Computed values

formula & system & theory & remark & square root of the second central moment of the full EPR spectrum due to In, Ga and H hyperfine interactions [mT] & square root of the second central moment of the full EPR spectrum due to In, Ga and H hyperfine interactions without the nucleus contributing most [mT] & participation ratio (PR) of the spin density as a fraction of a roughly 170-atom cell \\
\hline
low-density a-InGaZnO$_4$ model with ρ = 5.24 g·cm⁻³ & interstitial H (charge 0; as H on metal; nearest metals Zn at 1.8 Å, In at 2.7 Å, In at 3.0 Å, Zn at 3.4 Å and Zn at 3.5 Å) & LAK on r2SCAN geometries & not checked against measurements; a learned potential made the glass; this form is never the stable one in HSE06 & 21.2 & 9.2 & 0.030 \\